Simulation summary

crystal	symmetry	system	functional	calculated energy gap [eV]
trigonal CoNi₂Pd	P3m1	(112̄0) facet, d_slab = 5.1 Å	HSE06 hybrid DFT	0.00